{"formula": "beta-Ga2O3", "sg": "C2/m", "case": "Pd on Ga's site, octahedral Ga site, charge +1, no free-carrier scattering, 1e20 defects/cm³", "xc": "PBEsol (partly with r²SCAN force constants) + T-matrix and Boltzmann transport", "remark": "the same calculation in r2SCAN missed its lab check on dopants that give free carriers; the defect's scattering is probably a little low", "avg. phonon-defect scattering rate (ΔIFC only, f = 1.5 THz) [ns⁻¹]": 0.79, "avg. phonon-defect scattering rate (ΔIFC only, f = 2 THz) [ns⁻¹]": 3.2, "avg. phonon-defect scattering rate (ΔIFC only, f = 3 THz) [ns⁻¹]": 12, "avg. phonon-defect scattering rate (ΔIFC only, f = 4 THz) [ns⁻¹]": 33, "avg. phonon-defect scattering rate (ΔIFC only, f = 6 THz) [ns⁻¹]": 56}